{"compound": "α-cristobalite SiO2(101) with 4.9 single silanols per nm²", "system": "C atom (in C9H24HfN3O3; bonded to 2 H, N and C; one of 2 alike) of the adsorbed product of the step O-Hf(NEtMe)3* + O3 → O-Hf(NEtMe)2(NMeCHMe-OOOH)* (earlier: Hf(NEtMe)4 binds at O-H and loses NEtMe as HNEtMe), coverage 0.61 per nm²", "method": "HSE06 ΔSCF on r²SCAN+rVV10 geometries", "remark": "not checked against measurements; the product may have lower forms", "C 1s core-level shift with respect to C bound to 2 H, N and C in gaseous TEMAH [eV]": -0.09}